HfZrSnS6 in P3m1, +2.25% biaxial strain in the (0001) plane / PET-OMat-S+D3(BJ) (machine-learned potential) / strain energy: 10.92 meV per atom / ⟨σ_∥⟩ (tension positive): 3.364 GPa
h-BN in P63/mmc, +2.4% uniaxial strain along [11-20], other dimensions held / LDA / strain energy: 13.04 meV per atom / axial stress under uniaxial loading (tensile positive): 21.06 GPa
Zn2Hg2S3Se in Pmm2, -0.8% uniaxial strain along [100] / GGA-PBE / strain energy: 0.363 meV per atom / axial stress under uniaxial loading (tensile positive): -0.478 GPa
orthorhombic Ga2AlAs3 in Imm2, +2% uniaxial strain along [010] / GGA-PBEsol / strain energy: 2.853 meV per atom / axial stress under uniaxial loading (tensile positive): 2.029 GPa
monoclinic La2TaNbO8 in C2, -2.25% biaxial strain in the (100) plane, other dimensions held / GGA-PBEsol / strain energy: 14.66 meV per atom / ⟨σ_∥⟩ (tension positive): -7.830 GPa
tetragonal YSc2InN4 in I-4m2, +0.8% uniaxial strain along [110] / PET-OMat-S (machine-learned potential) / strain energy: 0.700 meV per atom / axial stress under uniaxial loading (tensile positive): 2.185 GPa
hexagonal-diamond Ge in P63/mmc, -1.5% uniaxial strain along [11-20] / GFN1-xTB (tight binding) / strain energy: 1.646 meV per atom / axial stress under uniaxial loading (tensile positive): -1.478 GPa
coesite (SiO2), +2.25% biaxial strain in the (001) plane / non-SCC DFTB (tight binding) / strain energy: 6.707 meV per atom / ⟨σ_∥⟩ (tension positive): 4.462 GPa
orthorhombic GeSiCSn in Pmn21, +2% uniaxial strain along [001], other dimensions held / MACE-MPA-0 (machine-learned potential) / strain energy: 2.844 meV per atom / axial stress under uniaxial loading (tensile positive): 2.395 GPa
trigonal ordered AlP0.5As0.5 in P3m1, +1.2% biaxial strain in the (0001) plane / GFN1-xTB (tight binding) / strain energy: 2.823 meV per atom / ⟨σ_∥⟩ (tension positive): 1.734 GPa
monoclinic Hg2Zn2SeTe3 in Pm, +2% biaxial strain in the (001) plane / GGA-PBE / strain energy: 5.271 meV per atom / ⟨σ_∥⟩ (tension positive): 1.452 GPa
orthorhombic BaSrZr2O6 in Pmm2, -1.5% biaxial strain in the (001) plane / MACE-MPA-0 (machine-learned potential) / strain energy: 6.463 meV per atom / ⟨σ_∥⟩ (tension positive): -4.484 GPa
monoclinic InAl2N3 in Cm, +0.8% biaxial strain in the (100) plane / PET-OMat-S+D3(BJ) (machine-learned potential) / strain energy: 1.544 meV per atom / ⟨σ_∥⟩ (tension positive): 2.513 GPa
monoclinic ordered Hf0.5Zr0.5Cl4 in P2, +1.5% biaxial strain in the (001) plane / PBE+D3(BJ) / strain energy: 0.808 meV per atom / ⟨σ_∥⟩ (tension positive): 0.462 GPa
WMoS2Se2 in P3m1, +1.5% biaxial strain in the (0001) plane / PBE+D3(BJ) / strain energy: 6.257 meV per atom / ⟨σ_∥⟩ (tension positive): 3.669 GPa
orthorhombic InGaPAs in Pmm2, +1.5% biaxial strain in the (001) plane / LDA / strain energy: 3.331 meV per atom / ⟨σ_∥⟩ (tension positive): 1.501 GPa